Task: estimate the PBEsol+D3(BJ) result for cesium gallium fluoride (Cs$_{2}$GaF$_{5}$) (P4/mmm, #123).
Answer: mean electron effective mass 0.58 electron masses

Q: What does MGGAC give for LaLiNBr (R3m, #160)?
A: The mean electron effective mass is 0.82 electron masses.

Task: estimate the r²SCAN result for ZrSi2O6 (C2/m) (remark: doubtful).
Answer: mean electron effective mass 2.06 electron masses

Task: estimate the r²SCAN result for Zn$_{7}$S$_{2}$Se$_{3}$Te$_{2}$ (R3m, #160).
Answer: mean electron effective mass 0.15 electron masses

Q: What does GGA-PBEsol give for zinc indium aluminum oxide (Zn$_{2}$In$_{3}$AlO$_{8}$) (R$\bar{3}$m, #166)?
A: The mean electron effective mass is 0.21 electron masses.

Q: What does rVV10 give for Sn$_{2}$HfS$_{5}$Se (Cm, #8) (remark: doubtful: the gap is so narrow that the bands may be inverted)?
A: The mean electron effective mass is 0.67 electron masses.

Task: estimate the r2SCAN+D3(BJ)-ATM+SOC result for Mg$_{4}$Rb$_{2}$KCsP$_{4}$ (I4mm, #107).
Answer: mean electron effective mass 0.44 electron masses

Task: estimate the r²SCAN result for MgBePb2P4 (I-4) (remark: doubtful).
Answer: mean electron effective mass 0.22 electron masses

Q: What does DFT-LDA give for ZnSnO$_{3}$ (zinc metastannate) (C2/m, #12)?
A: The mean electron effective mass is 0.22 electron masses.

Task: estimate the vdW-DF2 result for K2SeCl4 (I4/mmm) (remark: doubtful).
Answer: mean electron effective mass 0.83 electron masses

Q: What does GGA-PBEsol give for cesium aluminum selenide (CsAlSe$_{2}$) (C2/c, #15)?
A: The mean electron effective mass is 0.26 electron masses.

Task: estimate the r2SCAN+D3(BJ) result for Ca$_{3}$Sb$_{2}$S$_{4}$Te$_{2}$ (R$\bar{3}$m, #166).
Answer: mean electron effective mass 0.23 electron masses

Q: What does DFT-LDA give for sodium bismuth telluride (NaBiTe$_{2}$) (R3m, #160)?
A: The mean electron effective mass is 0.13 electron masses.

Task: estimate the r²SCAN result for MgInAlO4 (R3m).
Answer: mean electron effective mass 0.33 electron masses

Task: estimate the r²SCAN result for Bi$_{2}$Ag$_{2}$Ba$_{2}$Se$_{5}$S (Pm, #6).
Answer: mean electron effective mass 0.34 electron masses

Task: estimate the r2SCAN+rVV10 result for Fe$_{2}$LiIO$_{6}$ (R3, #146).
Answer: mean electron effective mass 4.12 electron masses

Q: What does rVV10 give for ZrPt2S3Se3 (Cm)?
A: The mean electron effective mass is 0.42 electron masses.

Q: What does GGA-PBEsol give for Ge$_{3}$Si (P$\bar{4}$m2, #115) (remark: doubtful: the gap is so narrow that the bands may be inverted)?
A: The mean electron effective mass is 0.10 electron masses.

Task: estimate the GGA-PBEsol result for SrAs$_{2}$SeS$_{3}$ (P1, #1) (remark: doubtful: it relaxed to a cell whose proportions differ from the given one's by over 8%).
Answer: mean electron effective mass 0.30 electron masses

Task: estimate the r2SCAN+rVV10 result for Ca$_{5}$Se$_{4}$Te (I4/m, #87) (remark: doubtful).
Answer: mean electron effective mass 0.38 electron masses

Q: What does DFT-LDA give for K$_{2}$O (potassium oxide) (Pnma, #62)?
A: The mean electron effective mass is 0.36 electron masses.

Task: estimate the GGA-PBEsol result for Ba$_{2}$GeSiN$_{4}$ (I$\bar{4}$, #82).
Answer: mean electron effective mass 1.29 electron masses

Task: estimate the r²SCAN result for cesium rubidium palladium hydride (CsRbPdH$_{2}$) (R3m, #160).
Answer: mean electron effective mass 0.77 electron masses

Task: estimate the r²SCAN result for CaNa$_{2}$SiSe$_{4}$ (I$\bar{4}$2m, #121).
Answer: mean electron effective mass 0.49 electron masses